[DFT-PBE] BaHgS2 (space group #166): elastic constant C44 = -0.58 GPa
[SevenNet-l3i5 (machine-learned potential)] ordered CdS0.25Se0.25Te0.5 (space group #123): elastic constant C44 = 22.41 GPa, Poisson's ratio (Hill average) = 0.322, longitudinal speed of sound in a polycrystal = 3.682 km/s, transverse speed of sound in a polycrystal = 1.887 km/s, elastic Debye temperature = 213.3 K
[PBE+D3(BJ)] ordered TiS1.5Se0.5 (space group #156), at the lattice parameters of Hf2S3Se: elastic constant C44 = 8.48 GPa, Poisson's ratio (Hill average) = 0.052
[MACE-MPA-0 (machine-learned potential)] Hf2VRh (space group P4/mmm): elastic constant C44 = 54.44 GPa, Poisson's ratio (Hill average) = 0.313, longitudinal speed of sound in a polycrystal = 4.389 km/s, transverse speed of sound in a polycrystal = 2.290 km/s, elastic Debye temperature = 292.7 K
[SevenNet-0 (machine-learned potential)] YGaN2 (space group P-4m2): elastic constant C44 = 36.82 GPa, Poisson's ratio (Hill average) = 0.359, longitudinal speed of sound in a polycrystal = 5.558 km/s, transverse speed of sound in a polycrystal = 2.608 km/s, elastic Debye temperature = 352.8 K
[DFT-PBEsol] ordered Mg2Ge0.5Si0.5O4 (space group #216): elastic constant C44 = 119.0 GPa, Poisson's ratio (Hill average) = 0.243, longitudinal speed of sound in a polycrystal = 8.948 km/s, transverse speed of sound in a polycrystal = 5.212 km/s, elastic Debye temperature = 805.5 K
[MACE-MPA-0 (machine-learned potential)] SnPbSi6 (space group #111): elastic constant C44 = 31.23 GPa, Poisson's ratio (Hill average) = 0.319, longitudinal speed of sound in a polycrystal = 4.889 km/s, transverse speed of sound in a polycrystal = 2.520 km/s, elastic Debye temperature = 289.4 K
[PET-MAD-S 1.6 (machine-learned potential)] Tl2BrCl (space group P4/mmm): elastic constant C44 = 6.48 GPa, Poisson's ratio (Hill average) = 0.325, longitudinal speed of sound in a polycrystal = 2.179 km/s, transverse speed of sound in a polycrystal = 1.109 km/s, elastic Debye temperature = 118.7 K